Calculated properties

Calculations on GaAl3As4 [P-43m] with r2SCAN meta-GGA yield a Raman shift of the strongest line above 50 cm⁻¹ of 243 1/cm, a Raman efficiency of the most intense line above 50 cm⁻¹ of 628.2 10⁻⁹ per cm and steradian, a Raman efficiency summed over all non-longitudinal modes above 50 cm⁻¹ of 1606.6 10⁻⁹ per cm and steradian, an area of the dominant Raman line normalised to that of the whole spectrum of 39 % and an ω_max(Γ) without LO-TO splitting of 380 1/cm.
Calculations on Rh2WO6 [P-31m] with r2SCAN+U yield a ΔH_f of -1.47 eV atom⁻¹.